According to DFT-r2SCAN, LaZr2Co9 in R-3m has an abs(C$_{Q}$) for Zr of 13.2 MHz and a highest Zr NQR frequency of 3.95 MHz.
According to r2SCAN+U+rVV10, Cs$_{2}$Mn$_{2}$Cl$_{7}$ in Cmmm has an abs(C$_{Q}$) for Mn of 44.7 MHz and a highest Mn NQR frequency of 13.3 MHz.